According to scalar-relativistic r2SCAN, an isolated neutral Ti–As atom pair (lowest electronic state found, unrestricted calculation) has a spin-squared expectation value ⟨S²⟩ at 0.6 Å of 0.76, a spin-squared expectation value ⟨S²⟩ at 0.7 Å of 0.76, a spin-squared expectation value ⟨S²⟩ at 0.8 Å of 0.75, a spin-squared expectation value ⟨S²⟩ at 0.9 Å of 0.75, a spin-squared expectation value ⟨S²⟩ at 1 Å of 3.76 and a spin-squared expectation value ⟨S²⟩ at 1.1 Å of 3.76.
At the B2GP-PLYP-D3(BJ)//ωB97X-D3(BJ) level, the gas-phase dissociative electron attachment e⁻ + Ni(acac) → Ni⁻ + acac (acac: acetylacetonato) (remark: not checked against measurements) shows a thermochemical reaction threshold ΔE(0 K) of 3.18 eV.
At the harmonic transition-state theory on rev-vdW-DF2 level, NH2N* dissociation to NH2* + N* at the (110) surface of tungsten (remark: this method missed its lab check on barriers) shows a log10 of the forward rate constant in s⁻¹ at 200 °C of 9.2, a log10 of the forward rate constant in s⁻¹ at 300 °C of 9.9, a log10 of the forward rate constant in s⁻¹ at 400 °C of 10.5 and a log10(k_rev/s⁻¹) at 300 °C, per site at unit coverages of -8.1.
At the DFT-LDA level, sphalerite-structure Ga0.75Sc0.25N:Al (8.33 at.% of cations) (fully relaxed, single Ga32Sc12Al4N48 SQS) (remark: the same calculation in HSE06 missed its lab check) shows a theoretical VBM–CBM gap (counting any defect levels) of 2.70 eV.